formula & case & functional & remark & result \\
\hline
m-HfO$_2$ & Ta substituting for Hf adjacent to Ba substituting for Hf, total magnetic moment 1 μB for q = +2 and 0 μB for q = +1 & DFT (r2SCAN) & one charge would lose its carrier to a band; the host also self-traps holes; such energies were too low in their lab check & vertical photoionisation energy for hole release from charge state +2 1.10 eV \\
CF$_2$ adsorbed on TiN(111) terminated by a complete F layer on the sites of the next N layer & undissociated, 1.08 molecules/nm² & rev-vdW-DF2 & an idealized termination; a bond of the surface opens & d$_{min}$(C_ads-Ti_surf) 2.16 Å \\